Computed values

amorphous Sn0.43In0.31Zn0.15Si0.11O1.695 | r2SCAN (remark: a learned potential made the glass) | static dielectric constant 13.1
amorphous Si0.58Al0.33Sr0.09O1.745 | r2SCAN (remark: a learned potential made the glass) | static dielectric constant 5.92
amorphous Ge0.21Sb0.2Te0.59 | r2SCAN (remark: a learned potential made the glass) | static dielectric constant 39.2
amorphous silicon boron oxynitride (B/(Si+B) = 0.27, N/(N+O) = 0.49) | r2SCAN (remark: a learned potential made the glass) | static dielectric constant 5.42
amorphous Ge68Pb14La10Ti8 oxide | r2SCAN (remark: a learned potential made the glass) | static dielectric constant 11.7
amorphous Si0.7B0.15Y0.15O1.85 | r2SCAN (remark: a learned potential made the glass) | static dielectric constant 5.36
amorphous La0.44Al0.33Zr0.16Hf0.07O1.615 | r2SCAN (remark: a learned potential made the glass) | static dielectric constant 20.2
amorphous aluminum zirconium hafnium yttrium oxynitride (Zr/(Al+Zr+Hf+Y) = 0.26, Hf/(Al+Zr+Hf+Y) = 0.1, Y/(Al+Zr+Hf+Y) = 0.05, N/(N+O) = 0.22) | r2SCAN (remark: a learned potential made the glass) | static dielectric constant 15.6
amorphous Al60Y33Si7 oxide | r2SCAN (remark: a learned potential made the glass) | static dielectric constant 11.1
amorphous In0.51Zn0.3Si0.19O1.445 | r2SCAN (remark: a learned potential made the glass) | static dielectric constant 13.2
amorphous Si0.66Al0.28Ca0.06O1.8 | r2SCAN (remark: a learned potential made the glass) | static dielectric constant 4.81
amorphous Nb77Ga23 oxide | r2SCAN (remark: a learned potential made the glass) | static dielectric constant 17.4
amorphous Hf0.5Al0.25La0.2Ta0.05O1.8 | r2SCAN (remark: a learned potential made the glass) | static dielectric constant 18.8
amorphous Si75Mg25 oxide | r2SCAN (remark: a learned potential made the glass) | static dielectric constant 5.34
amorphous Si-H-C-N (27 at.% H, 14 at.% C and 13 at.% N, balance Si, density 2.032 g/cm³) | r2SCAN (remark: a learned potential made the glass) | static dielectric constant 7.87
amorphous Zn0.59Al0.23Zr0.18O1.295 | r2SCAN (remark: a learned potential made the glass) | static dielectric constant 15.2